Computed values

[DFT (PBE)] ε-FeSi-type NiSi, biaxial ε∥ = -1.6%, (001) plane: density of states within about 0.2 eV of the Fermi level = 0.338 states/eV per atom, energy relative to the unstrained cell = 3.410 meV/atom, mean in-plane stress, positive in tension = -2.457 GPa